Calculated properties

| Crystal | System | Functional | Remark | Migration barrier in the easiest direction minus the bulk's, plus the segregation energy [eV] |
|---|---|---|---|---|
| diffusion of the Al self-interstitial along the coincidence interface of IrAl(110) with Ta-terminated WC-type TaN(0001) | surface cell ratio 9:16, misorientation 5.9°, ε1 = -0.4% and ε2 = -4.2% in TaN | RPBE | the same calculation in r2SCAN missed its lab check; an idealized interface | -2.27 |
| diffusion of the Si self-interstitial along the (114)[1-10] symmetric tilt grain boundary in C11b WSi2 | - | DFT-r2SCAN | not checked against measurements; may depend on the cell's width | -3.76 |